DFT results

Task: estimate the r2SCAN+rVV10 result for the (001) surface of Ag2HgGeTe3Se (space group Cm) (remark: may be polar).
Answer: surface energy per unit area 0.58 J/m^2

Q: What does DFT-r2SCAN give for sulvanite-type copper vanadium telluride (space group P-43m)?
A: The compression modulus is 34 GPa.

Task: estimate the DFT-r2SCAN result for the (120) surface of perovskite CdVO3 (space group Pnma).
Answer: work function 4.48 eV

Task: estimate the DFT-r2SCAN result for the (0001) face of lithium gadolinium copper antimonide (LiGdCu2Sb2) (space group P-3m1).
Answer: work function 3.36 eV

Task: estimate the r2SCAN+rVV10 result for ordered Hg0.75Cd0.25Se (space group Pmn21).
Answer: net spin moment 0.00 Bohr magnetons per atom

Q: What does the study of adsorption in HSE06+D4 (starting from r2SCAN's structures) give for the (001) surface of Sr3In2UO9 (space group P21/c)?
A: The HSE06-D4 Ead of H is -1.11 eV.

Q: What does DFT-r2SCAN give for LuAP (LuAlO3) (space group P63cm)?
A: The net spin moment is 0.00 Bohr magnetons per atom.

Task: estimate the DFT-r2SCAN result for Ti2Al3C4 (space group P63/mmc).
Answer: formation enthalpy -0.52 eV/atom

Task: estimate the DFT-HSE06 result for Ag2HgSiSe3S (space group Cm).
Answer: computed band gap 1.22 eV

Q: What does DFT-r2SCAN give for the (111) face of Mg2Rh3Sn intermetallic (space group Cmmm)?
A: The surface energy per unit area is 1.88 J/m^2.

Task: estimate the DFT-r2SCAN result for a (211)-oriented Heusler Cu2ZrAl surface (space group Fm-3m).
Answer: surface energy per unit area 1.87 J/m^2

Task: estimate the r2SCAN+rVV10 result for bismuth scandium selenide (Bi3ScSe6) (space group P21/m).
Answer: D_calc 6.95 g/cc, signed distance to the hull of all other phases (positive above) 85 meV atom⁻¹ and cohesive energy (E_coh) 3.54 eV/atom

Task: estimate the DFT-HSE06 result for DySbTe2Se (space group R3m) (remark: 4f levels left out).
Answer: computed Eg (direct) 0.58 eV

Task: estimate the r2SCAN+rVV10 result for a (110)-oriented sodalite-type tetracalcium trialuminate surface.
Answer: valence band maximum below the vacuum level 4.81 eV

Task: estimate the DFT-r2SCAN result for Zr2Ni2Hg (space group P4/mbm).
Answer: shear modulus μ 55 GPa and Young's modulus of elasticity 147 GPa

Q: What does DFT-PBEsol give for a (20-3)-oriented Zr8CO3 surface (space group C2/m)?
A: The surface energy per unit area is 1.68 J/m^2.